First-principles data

tetragonal intermetallic AuNa2Ag (No. 119) by r2SCAN (remark: doubtful: the cell and its end members may not have kept one structure) => ΔH_mix relative to AuAg3 (I4/mmm) and AuNa3 (I4/mmm) -37.84 meV/atom